When HfTi₄VN₆ (space group P3m1, no. 156) is calculated with TPSS, the density of electronic states g(E) within roughly 0.4 eV on either side of the Fermi level is 0.487 states/eV per atom.
When La6Sc2SO (space group Fm-3m) is calculated with DFT (r2SCAN), the E_form is -1.0 eV atom⁻¹.
We ran DFT (r2SCAN) on ordered CdS₀.₂Te₀.₈ (space group I-4, no. 82) (remark: doubtful) and found that its relative permittivity ε_r (electronic contribution, averaged over directions) is 7.212 and its n_∞ (orientational average) is 2.686.
We ran hybrid DFT (HSE06) on Rh₂InSn (space group P4/mmm, no. 123) (remark: doubtful) and found that its mean carrier speed at the Fermi energy is 6.749 10⁵ m/s.